Simulation summary

With PBE+D3, we obtain for AgCuO (Cmme) a cell volume per atom of 15.7 A^3/atom.
Calculations on rhombohedral ordered Ga0.2Al0.8P (R3m, rhombohedral) with PBEsol yield a lowest q = 0 optical phonon frequency ν_opt (minus sign if imaginary) of 63.13 1/cm, an average high-frequency dielectric constant of 8.739, an isotropically averaged refractive index n(λ → ∞) of 2.956 and a ne − no of -0.009.
With vdW-DF-cx, we obtain for B2 ZnMn a net magnetization of 0.00 Bohr magnetons per atom.
Calculations on tetragonal ordered Zr0.5Ti0.5O2 (I-4m2, tetragonal) (biaxially strained by -1% in the (001) plane) with rigid-ion Morse (force field) yield a strain energy of 3.338 meV/atom and a mean in-plane stress σ∥ (positive = tensile) of -4.164 GPa.